DFT results

compound	case	functional	remark	result
reaction CH3OH* → CH3* + OH* on Rh(111) precovered with 1.9 (MeCp) per nm²	cell cross-section 1.57 nm^2	harmonic transition-state theory on RPBE//rev-vdW-DF2	-	decadic logarithm of the forward rate coefficient in s⁻¹ at 200 °C -12.3; decadic logarithm of the forward rate coefficient in s⁻¹ at 300 °C -8.1; decadic logarithm of the forward rate coefficient in s⁻¹ at 400 °C -5.1; log10 of the reverse rate coefficient in s⁻¹ per surface site at 300 °C, for unit coverages of the reacting species -7.1; log10 of the unblocked reaction probability per gas-surface encounter at 300 °C (no blocking by the layer) -24.2
(CH3)2NNH2* → CH3N(CH2)NH2* + H* on Mo(110) precovered with 3.6 PF3/nm²	surface cell area 1.12 nm²	harmonic transition-state theory on rev-vdW-DF2	this method missed its lab check on clean surfaces' barriers; may be too fast, as any rise to the separated fragments isn't counted	decadic logarithm of the forward rate coefficient in s⁻¹ at 200 °C 7.5; decadic logarithm of the forward rate coefficient in s⁻¹ at 300 °C 8.4; decadic logarithm of the forward rate coefficient in s⁻¹ at 400 °C 9.1
reaction CH$_{3}$OH* → CH$_{3}$* + OH* on Ir(211) precovered with 1.6 acac per nm²	1.82 nm² cell, acac: acetylacetonate	harmonic transition-state theory on RPBE//rev-vdW-DF2	the layer has a lower arrangement that the search missed; the barrier may be too high, as the path starts above the reactants' lowest state; the search may have missed a lower arrangement of the layer	decadic logarithm of the forward rate coefficient in s⁻¹ at 200 °C -3.0; decadic logarithm of the forward rate coefficient in s⁻¹ at 300 °C -0.2; decadic logarithm of the forward rate coefficient in s⁻¹ at 400 °C 1.8; log10 of the reverse rate coefficient in s⁻¹ per surface site at 300 °C, for unit coverages of the reacting species -9.7; log10 of the unblocked reaction probability per gas-surface encounter at 300 °C (no blocking by the layer) -15.5
the reaction Ta(CH3)3(NH)Cl2* + H* → Ta(CH3)2(NH)Cl2* + CH4* on N-terminated ε-TaN(10-11)	-	harmonic transition-state theory on optB88-vdW//rev-vdW-DF2	the same calculation in rev-vdW-DF2 missed its lab check on barriers; the path may rise further; a lower path, on which other bonds change too, may exist; only an estimate, as no saddle converged	log10 of the forward rate constant in s⁻¹ at 200 °C, per site at unit coverages -4.6; log10 of the forward rate constant in s⁻¹ at 300 °C, per site at unit coverages -1.3; log10 of the forward rate constant in s⁻¹ at 400 °C, per site at unit coverages 1.0; log10 of the reverse rate coefficient in s⁻¹ per surface site at 300 °C, for unit coverages of the reacting species -10.4
the reaction Mo((CH3)3CN)2(N(CH3)2)2* → Mo((CH3)3CN)2(N(CH3)2)* + N(CH3)2* on Si-terminated tetragonal MoSi2(112) precovered with 4.8 H per nm²	1.65 nm² cell	harmonic transition-state theory on rev-vdW-DF2	this method missed its lab check on clean surfaces' barriers; may be too fast, as any rise to the separated fragments isn't counted	decadic logarithm of the forward rate coefficient in s⁻¹ at 200 °C 10.2; decadic logarithm of the forward rate coefficient in s⁻¹ at 300 °C 10.8; decadic logarithm of the forward rate coefficient in s⁻¹ at 400 °C 11.2; log10 of the unblocked reaction probability per gas-surface encounter at 300 °C (no blocking by the layer) 0.0
decomposition of surface-bound H$_{2}$O to surface-bound OH and H on Ru(0001) with 9.8 coadsorbed CO per nm²	cell cross-section 1.02 nm^2	harmonic transition-state theory on r2SCAN+rVV10//rev-vdW-DF2	the same calculation in rev-vdW-DF2 missed its lab check on clean surfaces' barriers	decadic logarithm of the forward rate coefficient in s⁻¹ at 200 °C -0.5; decadic logarithm of the forward rate coefficient in s⁻¹ at 300 °C 1.9; decadic logarithm of the forward rate coefficient in s⁻¹ at 400 °C 3.6; log10 of the reverse rate coefficient in s⁻¹ per surface site at 300 °C, for unit coverages of the reacting species 0.4
SiBr$_{3}$Cl* → SiBr$_{3}$* + Cl* on the Sc/Si-terminated ScSi(010) surface (lattice constants c < a < b)	-	harmonic transition-state theory on r2SCAN+rVV10//rev-vdW-DF2	the same calculation in rev-vdW-DF2 missed its lab check on barriers; the path may rise further; it probably has a faster way to split; only an estimate, as no saddle converged; further bonds break past the saddle	decadic logarithm of the forward rate coefficient in s⁻¹ at 200 °C 12.2; decadic logarithm of the forward rate coefficient in s⁻¹ at 300 °C 12.2; decadic logarithm of the forward rate coefficient in s⁻¹ at 400 °C 12.2; log10 of the reverse rate coefficient in s⁻¹ per surface site at 300 °C, for unit coverages of the reacting species -0.4; log10 of the reactive sticking coefficient at 300 °C 0.0
surface reaction SiH$_{3}$Cl* → SiH$_{3}$* + Cl* on the silicon-terminated (111) face of C54-phase TiSi$_{2}$ at an initial C$_{6}$H$_{6}$ coverage of 1.7 per nm²	cell cross-section 1.82 nm^2	harmonic transition-state theory on optB88-vdW//rev-vdW-DF2	the same calculation in rev-vdW-DF2 missed its lab check on clean surfaces' barriers; a pose with a barely broken bond is lower; an adsorbed state may be short-lived; only an estimate, as no saddle converged	decadic logarithm of the forward rate coefficient in s⁻¹ at 200 °C 10.3; decadic logarithm of the forward rate coefficient in s⁻¹ at 300 °C 10.6; decadic logarithm of the forward rate coefficient in s⁻¹ at 400 °C 10.9
reaction SiH3N(CH3)2* → N(CH3)2* + SiH3* on Si-terminated Mo3Si(110) precovered with 3.7 N(CH3)2 per nm²	cell cross-section 1.35 nm^2	harmonic transition-state theory on rev-vdW-DF2	this method missed its lab check on clean surfaces' barriers; the layer rearranges into a higher form than its reference, and a lower one may exist; the search may have missed a lower arrangement of the layer; may be too fast, as any rise to the separated fragments isn't counted	decadic logarithm of the forward rate coefficient in s⁻¹ at 200 °C -2.7; decadic logarithm of the forward rate coefficient in s⁻¹ at 300 °C -0.2; decadic logarithm of the forward rate coefficient in s⁻¹ at 400 °C 1.6
reaction NiCp(NO)* → Ni(cyclo[CCHCHCHCH])(NO)* + H* on Ni/Si-terminated NiSi(111) precovered with 5.2 Cl per nm²	cell cross-section 1.16 nm^2	harmonic transition-state theory on optB88-vdW//rev-vdW-DF2	the same calculation in rev-vdW-DF2 missed its lab check on clean surfaces' barriers; the layer rearranges into a higher form than its reference, and a lower one may exist; the barrier may be too high, as the path starts above the reactants' lowest state; the search may have missed a lower arrangement of the layer; may be too fast, as any rise to the separated fragments isn't counted	decadic logarithm of the forward rate coefficient in s⁻¹ at 200 °C -10.8; decadic logarithm of the forward rate coefficient in s⁻¹ at 300 °C -6.5; decadic logarithm of the forward rate coefficient in s⁻¹ at 400 °C -3.6
reaction Ni(tmeda)Cl2* → NiCl2* + tmeda* on Al/Ni-terminated NiAl(110) precovered with 3.0 CH3CH(CH2)CH3 per nm²	1.64 nm² cell, tmeda: tetramethylethylenediamine	harmonic transition-state theory on r2SCAN+rVV10//rev-vdW-DF2	the same calculation in rev-vdW-DF2 missed its lab check on clean surfaces' barriers; the path may rise further; only an estimate, as no saddle converged; may be too fast, as any rise to the separated fragments isn't counted; may be bound too weakly, as this method favours another spin	decadic logarithm of the forward rate coefficient in s⁻¹ at 200 °C 8.1; decadic logarithm of the forward rate coefficient in s⁻¹ at 300 °C 8.9; decadic logarithm of the forward rate coefficient in s⁻¹ at 400 °C 9.4
the reaction AlH(Cp)* → Al(Cp)* + H* on Al-terminated D023-ZrAl3(110)	-	harmonic transition-state theory on rev-vdW-DF2	this method missed its lab check on barriers	decadic logarithm of the forward rate coefficient in s⁻¹ at 200 °C 11.1; decadic logarithm of the forward rate coefficient in s⁻¹ at 300 °C 11.4; decadic logarithm of the forward rate coefficient in s⁻¹ at 400 °C 11.7; log10 of the reverse rate coefficient in s⁻¹ per surface site at 300 °C, for unit coverages of the reacting species 11.7
reaction Ru(Me-amd)* + H* → Ru* + HMe-amd* on Al/Ru-terminated RuAl(110)	HMe-amd: N,N'-dimethylacetamidine, Me-amd: N,N'-dimethylacetamidinate	harmonic transition-state theory on r2SCAN+rVV10//rev-vdW-DF2	the same calculation in rev-vdW-DF2 missed its lab check on barriers; the saddle is only one stage's, and another may be higher; DFT didn't follow the whole path; the slab's lower magnetic state isn't used	log10 of the forward rate constant in s⁻¹ at 200 °C, per site at unit coverages -9.2; log10 of the forward rate constant in s⁻¹ at 300 °C, per site at unit coverages -5.6; log10 of the forward rate constant in s⁻¹ at 400 °C, per site at unit coverages -3.1; log10 of the reverse rate coefficient in s⁻¹ per surface site at 300 °C, for unit coverages of the reacting species 3.3
reaction AlH(Cp)* → AlH* + (Cp)* on Al/Rh-terminated RhAl(110)	-	harmonic transition-state theory on optB88-vdW//rev-vdW-DF2	the same calculation in rev-vdW-DF2 missed its lab check on barriers; an adsorbate's ring lies on the surface, and has nearly left its metal	decadic logarithm of the forward rate coefficient in s⁻¹ at 200 °C 11.1; decadic logarithm of the forward rate coefficient in s⁻¹ at 300 °C 11.5; decadic logarithm of the forward rate coefficient in s⁻¹ at 400 °C 11.8
reaction SiCH3* → CH3* + Si* on Ni-terminated δ-Ni2Si(100) (axes b < a < c) precovered with 13.4 Si per nm²	cell cross-section 1.05 nm^2	harmonic transition-state theory on r2SCAN+rVV10//rev-vdW-DF2	the same calculation in rev-vdW-DF2 missed its lab check on clean surfaces' barriers; the surface itself rearranges	decadic logarithm of the forward rate coefficient in s⁻¹ at 200 °C -2.7; decadic logarithm of the forward rate coefficient in s⁻¹ at 300 °C 0.0; decadic logarithm of the forward rate coefficient in s⁻¹ at 400 °C 1.9; log10 of the reverse rate coefficient in s⁻¹ per surface site at 300 °C, for unit coverages of the reacting species -6.3
the reaction Al(N(CH3)2)2Cl* → Al(N(CH3)2)Cl* + N(CH3)2* on Al/Cu-terminated η2-CuAl(001) (axes b < c < a)	-	harmonic transition-state theory on r2SCAN+rVV10//rev-vdW-DF2	the same calculation in rev-vdW-DF2 missed its lab check on barriers; the barrier may be too low, as DFT didn't follow the whole path	decadic logarithm of the forward rate coefficient in s⁻¹ at 200 °C 2.4; decadic logarithm of the forward rate coefficient in s⁻¹ at 300 °C 4.4; decadic logarithm of the forward rate coefficient in s⁻¹ at 400 °C 5.8; log10 of the reverse rate coefficient in s⁻¹ per surface site at 300 °C, for unit coverages of the reacting species 7.6; log10 of the reactive sticking coefficient at 300 °C 0.0
bond-breaking step CCHCHCHC* → CHCHC* + CHC* on the Al/Cu-terminated (101) slab of θ-CuAl$_{2}$	-	harmonic transition-state theory on RPBE//rev-vdW-DF2	the barrier may be too low, as DFT didn't follow the whole path	decadic logarithm of the forward rate coefficient in s⁻¹ at 200 °C 1.5; decadic logarithm of the forward rate coefficient in s⁻¹ at 300 °C 3.7; decadic logarithm of the forward rate coefficient in s⁻¹ at 400 °C 5.2; log10 of the reverse rate coefficient in s⁻¹ per surface site at 300 °C, for unit coverages of the reacting species 7.3
SiH$_{2}$Cl$_{2}$(ads) → SiH$_{2}$Cl(ads) + Cl(ads) on NbSi$_{2}$(10-12) (Si termination, Si precoverage 13.7 nm⁻²)	cell cross-section 1.53 nm^2	harmonic transition-state theory on optB88-vdW//rev-vdW-DF2	the same calculation in rev-vdW-DF2 missed its lab check on clean surfaces' barriers; the layer has a lower arrangement that the search missed	decadic logarithm of the forward rate coefficient in s⁻¹ at 200 °C 4.9; decadic logarithm of the forward rate coefficient in s⁻¹ at 300 °C 6.1; decadic logarithm of the forward rate coefficient in s⁻¹ at 400 °C 7.0; log10 of the reactive sticking coefficient at 300 °C -5.1
dissociation of adsorbed SiHCl$_{3}$ into adsorbed SiHCl$_{2}$ and adsorbed Cl on Si-terminated MnP-type RhSi(011) (axes b < a < c) precovered with 12.6 Si atoms/nm²	cell cross-section 1.58 nm^2	harmonic transition-state theory on optB88-vdW//rev-vdW-DF2	the same calculation in rev-vdW-DF2 missed its lab check on clean surfaces' barriers; the search may have missed a lower arrangement of the layer; the saddle is mainly another motion than the bond's breaking	decadic logarithm of the forward rate coefficient in s⁻¹ at 200 °C 8.0; decadic logarithm of the forward rate coefficient in s⁻¹ at 300 °C 8.7; decadic logarithm of the forward rate coefficient in s⁻¹ at 400 °C 9.3; log10 of the reactive sticking coefficient at 300 °C -2.7
the reaction SiH3CH3* → SiH2CH3* + H* on Si-terminated CoSi2(111) precovered with 5.4 Co per nm²	1.12 nm² cell	harmonic transition-state theory on rev-vdW-DF2	this method missed its lab check on clean surfaces' barriers; an adsorbed state may be short-lived; it may split as it lands; the saddle has no imaginary mode on a rigid slab	decadic logarithm of the forward rate coefficient in s⁻¹ at 200 °C 12.7; decadic logarithm of the forward rate coefficient in s⁻¹ at 300 °C 12.7; decadic logarithm of the forward rate coefficient in s⁻¹ at 400 °C 12.7
reaction HMe-amd* → Me-amd* + H* on Al-terminated Ni2Al3(10-11)	HMe-amd: N,N'-dimethylacetamidine, Me-amd: N,N'-dimethylacetamidinate	harmonic transition-state theory on rev-vdW-DF2	this method missed its lab check on barriers	decadic logarithm of the forward rate coefficient in s⁻¹ at 200 °C 4.3; decadic logarithm of the forward rate coefficient in s⁻¹ at 300 °C 6.1; decadic logarithm of the forward rate coefficient in s⁻¹ at 400 °C 7.3; log10 of the reverse rate coefficient in s⁻¹ per surface site at 300 °C, for unit coverages of the reacting species -1.3; log10 of the reactive sticking coefficient at 300 °C 0.0
cyclo[CCHCHCHCH]* → CHCHCHCHC* on Pt(111)	-	harmonic transition-state theory on optB88-vdW//rev-vdW-DF2	the same calculation in rev-vdW-DF2 missed its lab check on barriers	decadic logarithm of the forward rate coefficient in s⁻¹ at 200 °C 0.7; decadic logarithm of the forward rate coefficient in s⁻¹ at 300 °C 3.0; decadic logarithm of the forward rate coefficient in s⁻¹ at 400 °C 4.5; lg(k$_{rev}$/s⁻¹) at 300 °C -1.1
the reaction Zn(C2H5)2* → Zn(C2H5)* + C2H5* on W(110)	-	harmonic transition-state theory on r2SCAN+rVV10//rev-vdW-DF2	the same calculation in rev-vdW-DF2 missed its lab check on barriers; it probably has a faster way to split	decadic logarithm of the forward rate coefficient in s⁻¹ at 200 °C 11.8; decadic logarithm of the forward rate coefficient in s⁻¹ at 300 °C 11.9; decadic logarithm of the forward rate coefficient in s⁻¹ at 400 °C 12.0; log10 of the reverse rate coefficient in s⁻¹ per surface site at 300 °C, for unit coverages of the reacting species 3.8; log10 of the reactive sticking coefficient at 300 °C 0.0
Al(N(CH$_{3}$)$_{2}$)2(EtCp)(ads) → Al(N(CH$_{3}$)$_{2}$)2(ads) + EtCp(ads) on IrAl(110) with mixed Al/Ir termination	-	harmonic transition-state theory on optB88-vdW//rev-vdW-DF2	the same calculation in rev-vdW-DF2 missed its lab check on barriers; an adsorbate's ring lies on the surface, and has nearly left its metal	decadic logarithm of the forward rate coefficient in s⁻¹ at 200 °C 7.5; decadic logarithm of the forward rate coefficient in s⁻¹ at 300 °C 8.6; decadic logarithm of the forward rate coefficient in s⁻¹ at 400 °C 9.4
SiHBr$_{2}$(ads) → SiHBr(ads) + Br(ads) on Si-terminated Mo$_{5}$Si$_{3}$(110)	-	harmonic transition-state theory on RPBE//rev-vdW-DF2	-	decadic logarithm of the forward rate coefficient in s⁻¹ at 200 °C 3.8; decadic logarithm of the forward rate coefficient in s⁻¹ at 300 °C 5.3; decadic logarithm of the forward rate coefficient in s⁻¹ at 400 °C 6.5; log10 of the reverse rate coefficient in s⁻¹ per surface site at 300 °C, for unit coverages of the reacting species 2.9
the reaction Hf(CH3)2Cp2* → Hf(cyclo[CCHCHCHCH])(CH3)2(Cp)* + H* on Hf/N-terminated HfN(100)	-	harmonic transition-state theory on optB88-vdW//rev-vdW-DF2	the same calculation in rev-vdW-DF2 missed its lab check on barriers; an adsorbed state has a lower form, perhaps behind a barrier; the saddle has no imaginary mode on a rigid slab	decadic logarithm of the forward rate coefficient in s⁻¹ at 200 °C 6.2; decadic logarithm of the forward rate coefficient in s⁻¹ at 300 °C 7.1; decadic logarithm of the forward rate coefficient in s⁻¹ at 400 °C 7.7
reaction PtCl2(CO)2* → PtCl(CO)2* + Cl* on Si-terminated PtSi(011) (axes b < a < c) precovered with 15.8 Si per nm²	surface cell area 1.58 nm²	harmonic transition-state theory on r2SCAN+rVV10//rev-vdW-DF2	the same calculation in rev-vdW-DF2 missed its lab check on clean surfaces' barriers; the surface itself rearranges; an adsorbed state may be short-lived; the barrier may be too high, as the path starts above the reactants' lowest state; the saddle has no imaginary mode on a rigid slab; the search may have missed a lower arrangement of the layer; the saddle is mainly another motion than the bond's breaking; may be too fast, as any rise to the separated fragments isn't counted	decadic logarithm of the forward rate coefficient in s⁻¹ at 200 °C 10.1; decadic logarithm of the forward rate coefficient in s⁻¹ at 300 °C 10.7; decadic logarithm of the forward rate coefficient in s⁻¹ at 400 °C 11.2
WOF$_{4}$* → WOF$_{3}$* + F* on Cl-precovered, Si-terminated tetragonal WSi$_{2}$(112) (6.4 Cl/nm²)	cell cross-section 1.24 nm^2	harmonic transition-state theory on optB88-vdW//rev-vdW-DF2	the same calculation in rev-vdW-DF2 missed its lab check on clean surfaces' barriers; the surface itself rearranges; the layer has a lower arrangement that the search missed; may include a further rebuilding of the surface; may be too fast, as any rise to the separated fragments isn't counted	decadic logarithm of the forward rate coefficient in s⁻¹ at 200 °C 4.5; decadic logarithm of the forward rate coefficient in s⁻¹ at 300 °C 5.8; decadic logarithm of the forward rate coefficient in s⁻¹ at 400 °C 6.8